First-principles data

- SnZr₃Si₄S₂O₁₄ (space group Pm): SCAN (remark: doubtful: it includes the strain energy of another functional's geometry) E_mix (ref. Zr₂Si₂SO₇ and Sn₂Si₂SO₇, both Cm) -10.58 meV/atom